First-principles data

Compound, Symmetry, Case, Theory, Substitutional energy [eV]
monoclinic ordered Sn0.25Si0.25Ge0.5, No. 6, "silicon-site cobalt (site 1 of 3), 1 in 6", PBE, 1.1